{"formula": "In3GaSbP3", "sg": "R3m", "case": "Cd substituting for Ga, 1 in 4", "xc": "DFT (PBEsol)", "remark": "doubtful: it includes the strain energy of another functional's geometry", "energy of substitution [eV]": 0.8}
{"formula": "trigonal In3PAs2", "sg": "P3m1, #156", "case": "substitutional C impurity at the P site, 1 in 4", "xc": "SevenNet-0 (machine-learned potential)", "energy of substitution [eV]": 3.5}
{"formula": "rhombohedral Cd2Zn3O5", "sg": "R3m, #160", "case": "substitutional Al impurity at the Zn site (site 1 of 3), 1 in 9", "xc": "PET-OMat-S (machine-learned potential)", "energy of substitution [eV]": -3.1}
{"formula": "cubic BP", "case": "substitutional S impurity at the P site, 1 in 27", "xc": "DFT (LDA)", "remark": "doubtful", "energy of substitution [eV]": 1.4}
{"formula": "hexagonal MoWS4", "sg": "P-6m2, #187", "case": "substitutional Cr impurity at the Mo site, 1 in 4", "xc": "DFT (LDA)", "remark": "doubtful", "energy of substitution [eV]": 0.8}
{"formula": "monoclinic Ga2AlAsSb2", "sg": "P21, #4", "case": "substitutional In impurity at the Ga site (next to 4 Sb), 1 in 8", "xc": "WC", "remark": "doubtful: it includes the strain energy of another functional's geometry", "energy of substitution [eV]": 0.3}
{"formula": "monoclinic Hf2ZrS2Se4", "sg": "Cm, #8", "case": "substitutional Cl impurity at the Se site (site 4 of 4), 1 in 12", "xc": "r²SCAN+D3(BJ)", "energy of substitution [eV]": -0.6}
{"formula": "Heusler LiAg2In", "case": "substitutional Sn impurity at the Li site, 1 in 8", "xc": "DFT (PBE)", "remark": "doubtful: it includes the strain energy of another functional's geometry", "energy of substitution [eV]": 1.1}
{"formula": "orthorhombic Sn5Ge2Si5", "sg": "Pmm2, #25", "case": "substitutional Ga impurity at the Si site (site 4 of 5), 1 in 10", "xc": "DFT (r2SCAN)", "remark": "doubtful: it includes the strain energy of another functional's geometry", "energy of substitution [eV]": -0.2}
{"formula": "orthorhombic Sc3InN4", "sg": "Pmmm, #47", "case": "substitutional C impurity at the N site (site 3 of 5), 1 in 16", "xc": "DFT (PBEsol)", "energy of substitution [eV]": 3.6}
{"formula": "tetragonal Rb4HCl3", "sg": "P4/mmm, #123", "case": "substitutional Se impurity at the Cl site (site 1 of 2), 1 in 12", "xc": "PBE+D3(BJ)", "remark": "doubtful: it includes the strain energy of another functional's geometry", "energy of substitution [eV]": 3.5}
{"formula": "TiPtSe2Te2", "case": "substitutional Cl impurity at the Te site (next to 3 Ti) in a sheet, 1 in 8", "xc": "DFT (PBE)", "remark": "doubtful: it includes the strain energy of another functional's geometry", "energy of substitution [eV]": -1.2}
{"formula": "monoclinic Nb4As3P", "sg": "C2, #5", "case": "substitutional W impurity at the Nb site (site 1 of 3), 1 in 16", "xc": "DFT (PBEsol)", "energy of substitution [eV]": 1.4}
{"formula": "fluorite-type CoSi2", "case": "substitutional Bi impurity at the Si site, 1 in 16", "xc": "DFT (LDA)", "remark": "doubtful: it includes the strain energy of another functional's geometry", "energy of substitution [eV]": 3.4}
{"formula": "cubic Hf3ZrN4", "sg": "Pm-3m, #221", "case": "substitutional S impurity at the N site (next to 4 Hf and 2 Zr), 1 in 16", "xc": "DFT (r2SCAN)", "remark": "doubtful", "energy of substitution [eV]": 3.0}
{"formula": "rhombohedral Zn3InGaO6", "sg": "R3m, #160", "case": "substitutional Sn impurity at the In site, 1 in 4", "xc": "DFT (PBE)", "remark": "doubtful: it includes the strain energy of another functional's geometry", "energy of substitution [eV]": 0.2}
{"formula": "BiSbSTe2", "sg": "R3m", "case": "P substituting for S, 1 in 7", "xc": "MACE-MPA-0+D3(BJ) (machine-learned potential)", "energy of substitution [eV]": 1.3}
{"formula": "monoclinic Cd3S2Se", "sg": "C2, #5", "case": "substitutional Te impurity at the Se site, 1 in 4", "xc": "DFT (PBE)", "energy of substitution [eV]": 0.5}
{"formula": "chalcopyrite ZnGeAs2", "case": "substitutional P impurity at the As site, 1 in 16", "xc": "DFT (PBEsol)", "remark": "doubtful: it includes the strain energy of another functional's geometry", "energy of substitution [eV]": -0.1}
{"formula": "Cs2IBr", "sg": "I4/mmm", "case": "S substituting for Br, under -0.8% of biaxial strain in the (001) plane, 1 in 8", "xc": "PBE+D3", "remark": "doubtful: it includes the strain energy of another functional's geometry", "energy of substitution [eV]": 3.3}
{"formula": "trigonal Al2InGa3Sb6", "sg": "P31m, #157", "case": "substitutional Si impurity at the Ga site, 1 in 9", "xc": "DFT (PBEsol)", "remark": "doubtful", "energy of substitution [eV]": 1.0}
{"formula": "monoclinic SnGe4", "sg": "Cm, #8", "case": "substitutional As impurity at the Sn site (site 2 of 2), 1 in 6", "xc": "PET-OMAD-S (machine-learned potential)", "energy of substitution [eV]": 0.1}
{"formula": "α-Si3N4", "sg": "P31c, #159", "case": "substitutional O impurity at the N site (site 2 of 4), 1 in 16", "xc": "DFT (PBE)", "remark": "doubtful: it includes the strain energy of another functional's geometry", "energy of substitution [eV]": 1.5}
{"formula": "Li4CaCdGe2", "sg": "R-3m", "case": "In substituting for Ca, 1 in 4", "xc": "DFT (PBEsol)", "remark": "doubtful: it includes the strain energy of another functional's geometry", "energy of substitution [eV]": 0.6}